- 4H-SiC, doped with 10^20 cm⁻³ Al, grown at 2100 °C with anion share 1: HSE06 defect energies in mass action log10 p (cm^-3) 18.92, chemical potential excess over saturation -0.172 eV